Calculated properties

Task: estimate the DFT-PBE result for Co4AgPd3 (space group R-3m) (remark: doubtful: it includes the strain energy of another functional's geometry).
Answer: ΔH_mix relative to CoAg (R-3m) and CoPd (R-3m) 15.26 meV atom⁻¹

Q: What does EAM (force field) give for Co2AgPd (space group P2/m, no. 10)?
A: The ΔH_mix relative to CoAg (R-3m) and CoPd (R-3m) is 22.29 meV atom⁻¹.